Task: estimate the rev-vdW-DF2 result for substitutional Nb at a lattice site 4.0 Å below the stepped Mo(321) surface.
Answer: vertical offset of Nb above the highest atoms of the clean substrate -4.00 Å, off-site displacement of Nb 0.01 Å, nearest Nb–Mo separation 2.73 Å, Bader charge of the niobium atom 0.56 e and largest atomic displacement in the host lattice 0.04 Å